Computed values

[r²SCAN] Y2WN4 (Pnma, no. 62): ρ = 6.43 g/cm³, energy above the lowest-energy combination of other phases = -71 meV per atom, energy of cohesion = 6.56 eV/atom
[r²SCAN] RbAg2TaTe4 (Pna21, no. 33): ρ = 5.72 g/cm³, energy above the lowest-energy combination of other phases = -1 meV per atom, energy of cohesion = 3.47 eV/atom